Simulation summary

formula & system & functional & remark & quadrupole coupling C_Q of ¹¹⁵In [MHz] \\
\hline
a-InGaZnO4 (cooling rate 270 K/ps) & In atom (bonded to 6 O; 3.35 Å from the defect) at an O vacancy (charge +2; the missing O was bonded to 1 In and 2 Ga; nearest metals Ga at 1.6 Å, Ga at 2.1 Å, In at 2.3 Å, In at 3.3 Å and Zn at 3.6 Å) & HSE06 on r²SCAN geometries & such values missed their lab check, which had only other elements; a learned potential made the glass; includes a lasting rearrangement of the glass & 185 \\